* the reaction Al(CH3)ClF* → Al(CH3)Cl* + F* on Al/Ir-terminated IrAl(110): RPBE//rev-vdW-DF2 E_TS − E_IS, with the adsorbed reactant as initial state 1.03 eV, TS energy vs. gas-phase reactant -0.13 eV
* surface reaction cyclo[CH₂CH₂CH₂CHCHCH](ads) → chd(ads) + H(ads) on Rh(211), chd: 1,3-cyclohexadiene: r2SCAN+rVV10//rev-vdW-DF2 (remark: the same calculation in rev-vdW-DF2 missed its lab check; the slab's lower magnetic state isn't used) E_TS − E_IS, with the adsorbed reactant as initial state 0.26 eV
* the reaction Mo(N(CH3)2)4* → Mo(CH3NCH2)(N(CH3)2)3* + H* on Mo(110) precovered with 24.0 B per nm², 1.75 nm² cell: optB88-vdW//rev-vdW-DF2 (remark: the same calculation in rev-vdW-DF2 missed its lab check on clean surfaces' barriers; the search may have missed a lower arrangement of the layer) E_TS − E_IS, with the adsorbed reactant as initial state 0.97 eV, E_a of the reverse step, with the products adsorbed apart as the reference 2.10 eV, TS energy vs. gas-phase reactant -3.31 eV
* the reaction CH2OH* → CH2* + OH* on Hf/N-terminated HfN(100): r2SCAN+rVV10//rev-vdW-DF2 (remark: the same calculation in rev-vdW-DF2 missed its lab check; the program warned about an electronic state) E_TS − E_IS, with the adsorbed reactant as initial state 0.51 eV
* dissociation of adsorbed cyclo[C(C(CH₂)(CH₃))CH(O)CHC(CH₂)CHCH] into cyclo[C(C(CH₂)₂)CH(O)CHC(CH₂)CHCH]* and H* on Ru(0001): optB88-vdW//rev-vdW-DF2 (remark: the same calculation in rev-vdW-DF2 missed its lab check) E_TS − E_IS, with the adsorbed reactant as initial state 0.16 eV
* the reaction cyclo[CH(SiCl3)CHCHCHCH]* → (Cp)* + SiCl3* on Si-terminated tetragonal MoSi2(112): RPBE//rev-vdW-DF2 (remark: the saddle is mainly another motion than the bond's breaking) E_TS − E_IS, with the adsorbed reactant as initial state 1.63 eV, TS energy vs. gas-phase reactant 1.04 eV
* IrF₆(ads) → IrF₅(ads) + F(ads) on Ir(111) at a CH₃ precoverage of 5.8 nm⁻², slab cell with a surface area of 1.03 nm²: optB88-vdW//rev-vdW-DF2 (remark: the same calculation in rev-vdW-DF2 missed its lab check on clean surfaces' barriers; the saddle has no imaginary mode on a rigid slab) E_TS − E_IS, with the adsorbed reactant as initial state 0.38 eV, TS energy vs. gas-phase reactant -2.45 eV, E_TS(covered) − E_TS(clean), both relative to the gas phase -0.11 eV
* reaction cod* → cyclo[CCH2CH2CHCHCH2CH2CH]* + H* on Si-terminated IrSi(011) (axes b < a < c), cod: 1,5-cyclooctadiene: rev-vdW-DF2 (remark: this method missed its lab check) E_TS − E_IS, with the adsorbed reactant as initial state 0.99 eV, TS energy vs. gas-phase reactant -0.88 eV
* elementary step SiBrCl₂* + * → SiBrCl* + Cl* on NbSi₂(101̄2) with Si termination: optB88-vdW//rev-vdW-DF2 (remark: the same calculation in rev-vdW-DF2 missed its lab check) E_TS − E_IS, with the adsorbed reactant as initial state 0.23 eV
* elementary step CH₃C(CH)CH₃* + * → CH₃C(C)CH₃* + H* on TaSi₂(101̄2) with Si termination: r2SCAN+rVV10//rev-vdW-DF2 (remark: the same calculation in rev-vdW-DF2 missed its lab check) E_TS − E_IS, with the adsorbed reactant as initial state 1.05 eV
* the reaction Mo(CH3C(CH2)(CH3)N)* → Mo* + CH3C(CH2)(CH3)N* on Si-terminated Mo3Si(110): RPBE//rev-vdW-DF2 (remark: the saddle has no imaginary mode on a rigid slab; an earlier saddle may be higher) E_TS − E_IS, with the adsorbed reactant as initial state 0.74 eV
* reaction BC* → B* + C* on Si-terminated tetragonal WSi2(112): RPBE//rev-vdW-DF2 (remark: the surface itself rearranges) E_TS − E_IS, with the adsorbed reactant as initial state 1.83 eV